First-principles data

[ωB97M-V without VV10//ωB97X-D3(BJ)] gaseous WOCl4(OMe2), name: tetrachloro(dimethyl ether)oxotungsten: dipole moment = 4.52 D
[rev-vdW-DF2//r2SCAN+rVV10] amorphous HfO2 with 6.7 OH per nm², reaction O-H* + Hf(MeCp)2Me2 → O-Hf(MeCp)2Me* + CH4 (Hf(MeCp)2Me2 = dimethylbis(methylcyclopentadienyl)hafnium) at a full inhibitor layer of bis(dimethylamino)dimethylsilane (bound by SiMe2(NMe2)2 + H* → SiC4H12N* + C2H7N; 1.7 per nm²), less one molecule per cell,, 1.19 nm² cell (remark: not checked against measurements; one patch of a glass that a learned potential made): apparent barrier (transition state vs. separated reactants) = -0.09 eV, transition-state energy relative to the adsorbed state = 1.06 eV, inhibitor-induced shift in transition-state energy (inhibited minus uninhibited surface, each at its best site) = 0.19 eV, final-state energy with products adsorbed, relative to reactants at infinite separation = -2.00 eV, reaction energy from the separated reactants to the separated products = -1.76 eV
[r2SCAN meta-GGA] Ge in Fd-3m, 30° Shockley partial dislocation with an F interstitial, Burgers vector 1/6⟨112⟩, line along ⟨110⟩, glide plane (111), core structure: glide set, with its core atoms paired along the line, one defect per 16.1 Å of line (remark: this method missed its lab check in Si): defect–dislocation binding energy at E_F = E_V + 0.09 eV, positive for attraction = 0.76 eV, defect–dislocation binding energy at E_F = E_V + 0.23 eV, positive for attraction = 0.76 eV
[RPBE + transition-state theory with r2SCAN vibrations] AuAl2 in Fm-3m, Al_i defect (remark: the same calculation in r2SCAN missed its lab check on diffusion in compounds): log10 of the defect diffusion coefficient in cm²/s at 300 °C = -9.3
[r2SCAN+rVV10] W adatom on free-standing monolayer h-BN: stable charge state at midgap Fermi level = 0.00 e
[harmonic transition-state theory on RPBE//rev-vdW-DF2] reaction Mo(NH2)Cp2* → MoCp2(NH)* + H* on Mo/N-terminated β-Mo2N(001): log10 of the rate constant of the forward reaction in s⁻¹ at 200 °C = 2.6, log10 of the rate constant of the forward reaction in s⁻¹ at 300 °C = 4.5, log10 of the rate constant of the forward reaction in s⁻¹ at 400 °C = 5.8
[r2SCAN meta-GGA] trigonal LiNbO3, B_i defect (remark: this charge state isn't settled): nearest-neighbour distance d_NN of B (neighbour: O), charge +3 = 1.37 Å, nearest-neighbour distance d_NN of B (neighbour: O), charge +2 = 1.37 Å, nearest-neighbour distance d_NN of B (neighbour: O), charge +1 = 1.44 Å, nearest-neighbour distance d_NN of B (neighbour: O), charge -1 = 1.42 Å
[ωB97M-V//r2SCAN+rVV10] a-SiO2 slab with 4.1 surface OH per nm², tricarbonyl(cycloheptatriene)molybdenum adsorbed, supercell area of 1.45 nm² (remark: not checked against measurements; one patch of a glass that a learned potential made; the slab has a lower form): molecular adsorption energy (negative if bound) = -1.16 eV